TlLuS2 (R-3m); HSE06; calculated energy band gap 1.76 eV
KGeSb (P6_3mc); HSE06; calculated energy band gap 0.81 eV
Sb2O2(SO4) (C2/c); HSE06; calculated energy band gap 4.92 eV
Cs2PbCl6 (Fm-3m); HSE06; calculated energy band gap 2.44 eV
TaOs (Pmma); r2SCAN; calculated energy band gap 0.00 eV; vs experiment: TaOs (phase not stated): band gap 0 eV (a metal, no gap)
Ga2TeSe2 (Cc); HSE06; calculated energy band gap 1.33 eV
NbTe4I (C2/m); HSE06; calculated energy band gap 0.79 eV
YPt2In (P6_3/mmc); PBEsol; calculated energy band gap 0.00 eV